Al2Cs2Se3S (#6) by rev-vdW-DF2 -> volume 37.5 Å3/atom